compound, symmetry, case, functional, remark, result, measured
ordered WS1.5Se0.5, Cm, -, HSE06@PBE, -, theoretical band gap 1.35 eV, -
monoclinic hafnium dioxide, -, "Va_{O}^{×} defect (4-fold site), calculated in a cell of 24 atoms", hybrid DFT (HSE06), -, theoretical widest gap near the Fermi level 2.701 eV; theoretical gap between filled and empty levels 2.343 eV, "undoped HfO2 (monoclinic, P21/c): band gap = 5.7 eV"
In6SbAs4P, Cm, -, DFT (PBEsol), -, longitudinal speed of sound in a polycrystal 3.986 km/s; transverse speed of sound in a polycrystal 2.125 km/s; elastic Debye temperature 230.9 K, -
FeCo3PtNi3, P-4m2, -, PET-OMat-S (machine-learned potential), -, volume 11.6 Å³ per atom, -
α-quartz germanium oxide, -, "Va_{O}^{×} defect, 27-atom simulation cell, Ge-rich chemical potentials", DFT (r2SCAN), doubtful: it includes the strain energy of another functional's geometry, formation energy 0.59 eV, -
(11-20) Sn2GeSeTe2 surface, P3m1, 6.5 Å thick, PET-OMat-S (machine-learned potential), -, surface energy 0.32 J/m², -
CoAl2, -, "(001) thin film, ca. 8 Å thick, outermost aluminum exchanged for titanium", DFT (PBEsol), -, magnetic moment 0.62 μB per atom, -
Ti2MnOs, Fm-3m, "Co_{Mn} defect, 1 out of 8", DFT (PBE), -, density of states within about 0.4 eV of the Fermi level 0.623 states/eV per atom; spin polarisation near the Fermi level -30.37 %; largest spin moment on one atom 0.651 μB, -